Q: What does HSE06 hybrid DFT give for O9 Pb1 Ti8 (R3m, rhombohedral) (dopants on nearby sites) (remark: doubtful: it includes the strain energy of another functional's geometry)?
A: The pair association energy (negative favors association) is 0.005 eV.

Q: What does DFT (PBEsol) give for Co1 Hf1 Si2 Zr1 (I-4m2, tetragonal)?
A: The a-axis length is 3.807 Å, the c-axis length is 11.18 Å, the crystallographic density D_x is 7.892 g/cm3, the mean distance to the closest neighbouring atom is 2.507 Å and the smallest interatomic separation is 2.287 Å.

Task: estimate the r2SCAN meta-GGA result for the (001) surface of Pt4Cu5 (I4/mmm) (7.6 Å film).
Answer: average DOS within approximately ±0.2 eV of the Fermi level 0.884 states/eV per atom

Task: estimate the HISS result for the (11-20) facet of In3 P1 Sb2 (P-3m1, trigonal) (t_film = 8.0 Å).
Answer: computed E_g 0.00 eV